Within DFT-r2SCAN, Ti-site In in amorphous Ru₅₀Ti₅₀ (mean over sites) (remark: this method missed its lab check; a learned potential made the glass; only 1 site gave a value; sites were chosen for an easy hop of the host's atom) is found to have a ΔQ relative to Ti self-diffusion (ΔE_m − E_b, vacancy mechanism, E_b > 0 for attraction) of 0.10 eV.
Within DFT-r2SCAN, Ti-site Au in amorphous TiB₂ (mean over sites) (remark: not checked against measurements; a learned potential made the glass; other atoms move most in some hops; some hops don't start from their lowest state; some hops differ from the host atom's; some hops end in hardly any well; sites were chosen for an easy hop of the host's atom) is found to have a ΔQ relative to Ti self-diffusion (ΔE_m − E_b, vacancy mechanism, E_b > 0 for attraction) of -1.07 eV.